DFT results

formula; space group; functional; result
Bi₂GeO₅; Cmc2₁, #36; HSE06 with spin-orbit coupling; "CB-edge spin splitting Δc from HSE06 0.000 meV; linear spin-splitting coefficient at the conduction band minimum (HSE06) 0.14 eV Å; Rashba character of the spin texture around the conduction band minimum in HSE06 36 %; single-axis share of the spin texture at the conduction band minimum in HSE06 98 %; overall single-axis fraction of the CBM spin texture (HSE06) 98 %; HSE06 VBM valley splitting 0.000 meV"
Zn₂GaO₂N; Cmc2₁, #36; HSE06 with spin-orbit coupling; "CB-edge spin splitting Δc from HSE06 0.000 meV; linear spin-splitting coefficient at the conduction band minimum (HSE06) 0.00 eV Å; Rashba character of the spin texture around the conduction band minimum in HSE06 0.00 %; HSE06 VBM valley splitting 0.000 meV; difference between the minimum direct gap and the fundamental gap (HSE06+SOC) 0.00 eV"
Ag₂HgSiTe₃Se; Cm, #8; HSE06 with spin-orbit coupling; "CB-edge spin splitting Δc from HSE06 13 meV; linear spin-splitting coefficient at the conduction band minimum (HSE06) 0.85 eV Å; Rashba character of the spin texture around the conduction band minimum in HSE06 93 %; single-axis share of the spin texture at the conduction band minimum in HSE06 75 %; overall single-axis fraction of the CBM spin texture (HSE06) 75 %; HSE06 VBM valley splitting 0.000 meV"